crystal  system  method  remark  result
fluorine substituting for oxygen in amorphous gallium zinc oxide with Ga:Zn = 2:1  mean over 6 sites with 2 Ga + 1 Zn around the replaced O  hybrid DFT (HSE06)  a learned potential made the glass; not checked against measurements  reaction energy for filling the oxygen vacancy with ½F2 (charge state +2 → +1, Fermi level at the CBM, negative if favorable) -4.81 eV
fluorinated α-phase Al2O3(0001) with 10.2 F per square nanometre  ligand transfer F* + Al(CH3)3 → CH3* + AlF(CH3)2, which hands CH3 to a top Al atom (originally bonded to 2 O and 2 F; already with 1 CH3 in place of as many F), 1.37 nm² cell  HSE06-D3(BJ)//r²SCAN+rVV10  r2SCAN+rVV10 missed its lab check on barriers; a higher saddle may lie on the way; a lower path may exist; a more strongly bound state lies off this path; the ligand ends on another atom; the saddle may be that of another motion; the starting surface has a lower form  overall energy barrier, desorption included (largest energy rise from any state to any later state) 0.96 eV
(Bi, Sc) co-substituted perovskite CaTiO3 (1 Bi on Ca sites and 1 Sc on Ti sites per 8 formula units)  one quasi-random cell, stress-free, space group P1  r²SCAN+rVV10  not checked against measurements  mean calcium–ligand distance 2.460 angstrom; shortest Ca bond length 2.277 angstrom; ECN of Ca 7.4; maximum Ca displacement from the ideal position 0.31 angstrom; mean bismuth–ligand distance 2.429 angstrom; shortest Bi bond length 2.315 angstrom
amorphous InGaO_x (In/Ga = 2/1)  O atom (bonded to 3 In and 1 Ga; 3.51 Å from the defect) at interstitial H (charge -1; as H on metal; nearest metals Ga at 1.6 Å, In at 2.3 Å, In at 2.9 Å, In at 3.5 Å and In at 3.6 Å)  LAK on r²SCAN geometries  such values missed their lab check; a learned potential made the glass; usually not the lowest form at this charge; includes a lasting rearrangement of the glass; the sign means little, as η is near 1  C_Q (e²qQ/h) of ¹⁷O -2.52 MHz